| crystal | space group | theory | remark | result |
|---|---|---|---|---|
| I8 In2 K1 Li1 | P-3 | r2SCAN+rVV10 | - | computed lowest direct bandgap 2.82 eV; computed SOC-corrected band gap 2.55 eV |
| In2 Ni1 Rh4 Zn1 | P4/mmm | DFT (r2SCAN) | - | ε$_2$ at 0.5 eV excluding the intraband (Drude) term 29; ε$_2$ at 0.75 eV excluding the intraband (Drude) term 38; ε$_2$ at 1 eV excluding the intraband (Drude) term 37; ε$_2$ at 1.25 eV excluding the intraband (Drude) term 35; ε$_2$ at 1.5 eV excluding the intraband (Drude) term 29; ε$_2$ at 2 eV excluding the intraband (Drude) term 23 |
| Cu2 Mg3 Sc2 | Cmmm | DFT (r2SCAN) | - | plasma energy 3.79 eV; root mean square (RMS) electron velocity on the Fermi surface 4.11 ×10⁵ m/s; λ × ρ$_0$ 16.0 ×10⁻¹⁶ Ω m²; minimum unscreened plasma frequency 2.85 eV; ω$_p$,max 4.35 eV; electrical resistivity times electron mean free path (ρ·λ) for transport along the best axis 13.0 ×10⁻¹⁶ Ω m² |
| Bi3 Ge1 Pd4 Sr2 | P-4m2 | DFT (r2SCAN) | - | N(E$_F$) 0.52 per eV per atom |
| B3 Ca4 Er1 O10 | Cm | r2SCAN shifted to the HSE06 gap | - | refractive index extrapolated to infinite wavelength 1.71; optical permittivity ε$_{opt}$ 2.92; optical constant n at 589 nm 1.73; double refraction at long wavelengths 0.031; optical anisotropy Δn (589 nm) 0.031; Abbe number (ν$_d$) 60 |
| Bi1 O7 Pr3 | Cmcm | r2SCAN shifted to the HSE06 gap | - | refractive index extrapolated to infinite wavelength 2.08; optical permittivity ε$_{opt}$ 4.33; optical constant n at 589 nm 2.16; double refraction at long wavelengths 0.028; optical anisotropy Δn (589 nm) 0.025; Abbe number (ν$_d$) 17 |
| Ni2RuRh2 | P-3m1 | DFT (r2SCAN) | - | lightness in the CIE L*a*b* color space 91; color coordinate a* 1; colour coordinate b* 2; CIE 1976 a,b chroma 2 |
| ErOs2 | P63/mmc | DFT (r2SCAN) | - | unscreened Drude ħω_p 4.06 eV; smallest principal Drude plasma energy ħω_p 3.63 eV; lowest plasmon excitation energy 8.87 eV; LSPR quality factor −ε′/ε″ (λ = 633 nm) 0.05; solar absorptivity of the opaque material 37 %; VLT (10 nm film) 15 % |
| Sn1 Zr8 | I4/mmm | DFT (r2SCAN) | metallic, and in good metals electrons carry most of the heat | Pugh's ratio B/G 2.41; compressional wave velocity 4.71 km s⁻¹; transverse elastic wave velocity v$_t$ 2.43 km s⁻¹; Debye-averaged speed of sound 2.72 km s⁻¹; θ$_{Debye}$ 286 K; minimum lattice contribution to the thermal conductivity 0.66 W m-1 K-1 |
| Ru2GaB2 | I4/mmm | DFT (r2SCAN) | - | formation energy -0.31 eV per atom |
| Ca5 In1 Mg2 | Pbam | DFT (r2SCAN) | - | formation energy -0.18 eV per atom |
| Au1 Ni1 Sn4 | P2$_1$/c | DFT (r2SCAN) | - | formation energy -0.04 eV per atom |